Computed values

Task: estimate the r2SCAN meta-GGA result for a Ga atom (bonded to 4 O; 3.96 Å from the defect) at interstitial H (charge -1; as a hydroxyl; nearest metals Zn at 2.5 Å, Ga at 2.7 Å, Zn at 2.7 Å, In at 2.8 Å and Zn at 2.8 Å) in amorphous InGaZnO4 (remark: such values missed their lab check; a learned potential made the glass; metals trap two of the electrons, and in HSE06 such forms are almost never as stable as charge +1; includes a lasting rearrangement of the glass).
Answer: ⁷¹Ga quadrupolar coupling constant C_Q 16.9 MHz and asymmetry η_Q of the quadrupole coupling tensor 0.83